{"formula": "Zn₂AsBr", "sg": "R-3m", "xc": "MACE-MPA-0 (machine-learned potential)", "formation enthalpy [eV/atom]": -0.28}